{"formula": "ScTaC₂", "sg": "R3̄m, No. 166", "case": "B_C, 1 out of 14", "xc": "DFT-PBE", "remark": "doubtful: it includes the strain energy of another functional's geometry", "substitution energy [eV]": 1.2}
{"formula": "AgCoGaO₃", "sg": "Pmn2₁, No. 31", "xc": "DFT-PBE", "D(E) averaged from about 0.4 eV below to about 0.4 eV above EF [states/eV per atom]": 0.468, "DOS spin polarization near EF [%]": -86.55, "highest spin magnetic moment among all atomic sites [μ_B]": 2.378}
{"formula": "In2Al2P3As", "sg": "Cm", "case": "neutral In vacancy (site 2 of 2), under +0.5% of biaxial strain in the (001) plane (on the ordered crystal's own axes), 48-atom cell", "xc": "AM05", "remark": "doubtful: the moment doesn't fit the electron count, so bands are partly filled on this k-mesh", "net spin magnetic moment per cell [μ_B]": 1.48, "highest spin magnetic moment among all atomic sites [μ_B]": 0.507}
{"formula": "SnGe₄SeTe₄ (112̄0) surface", "sg": "R3m, No. 160", "case": "film 4.2 angstroms in thickness", "xc": "TPSS", "remark": "doubtful: it includes the strain energy of another functional's geometry", "surface energy per unit area [J/m²]": 0.2}